Simulation summary

anorpiment (arsenic trisulfide), antimony dopant on an arsenic site (site 1 of 4), 1 out of 16 by rVV10 → substitution energy -0.24 eV
Al2 As2 In1 Sb1 in No. 119 by r²SCAN → cell parameter a 4.230 Å, unit-cell edge length c 17.97 Å